DFT results

Calculations on AgZn2AlSe4 (I-42m) with DFT (r2SCAN) yield a bulk modulus of 63 GPa.
With DFT (r2SCAN), we obtain for CaGe (Cmcm) a bulk modulus of 52 GPa.
Calculations on CuGeAsTe (R3m) with r2SCAN+rVV10 yield a bulk modulus of 66 GPa.
Calculations on NaMoO2 (P6_3mc) with r2SCAN+U yield a bulk modulus of 100 GPa.
Calculations on MgMnO3 ilmenite with r2SCAN+U yield a bulk modulus of 182 GPa.
With DFT (r2SCAN), we obtain for Cd4In6Sb12Te (I-43m) a bulk modulus of 37 GPa.
With DFT (r2SCAN), we obtain for CoAl5(BO3)6 (P2_1/c) a bulk modulus of 229 GPa.
Calculations on Ba3CdTe5 (P6_3/m) with r2SCAN+rVV10 yield a bulk modulus of 29 GPa.
With r2SCAN+rVV10, we obtain for In3SeS3 (R3m) a bulk modulus of 43 GPa.
Calculations on Mn4Al3Si5 (P4mm) with DFT (r2SCAN) yield a bulk modulus of 182 GPa.
With DFT (r2SCAN), we obtain for Ca3N2 (Pbca) a bulk modulus of 76 GPa.
Calculations on Si5As6H2 (I-43m) with DFT (r2SCAN) yield a bulk modulus of 40 GPa.